| Compound | Case | Method | Remark | d_min(N_ads-In_surf) [Å] | d_min(Zr_ads-O_surf) [Å] | Largest change in Zr-N bond length on adsorption [Å] | Largest change in Zr-C bond length on adsorption [Å] | Largest change in C-N bond length on adsorption [Å] |
|---|---|---|---|---|---|---|---|---|
| ZrCp(NMe2)3 adsorbed on hydroxylated bixbyite In2O3(111), with 3.4 bridging OH per nm² | coverage 0.56 per nm², intact | r2SCAN+rVV10 | a bond of the surface opens | 2.51 | 2.13 | 0.242 | -0.055 | 0.039 |